First-principles data

Q: What does r²SCAN ΔSCF on r²SCAN+rVV10 geometries give for a surface Mg atom (bonded to 4 O, and to F of the adsorbate; level with the adsorbate-free surface's top heavy atom; one of 3 alike) beside reacted XeF2 (split into Xe (with no bond to the surface) and 2 × F (on Mg)) on clean MgO(100) slab (adsorbed at an areal density of 0.71/nm²) (remark: its lab check passed, but had no case like this; its calibration, in a metal, may not carry over; other products may be lower)?
A: The Mg 2p3/2 binding energy (referenced to the vacuum level of the adsorbate-free surface, calibrated to one measured line) is 54.24 eV.